InSi2TaO8 [I-4m2], on the lattice of BiSi2TaO8 by DFT-PBE → average nearest-neighbour interatomic distance 1.761 Å, mean bond length between the In site and its 8 nearest neighbours 2.321 Å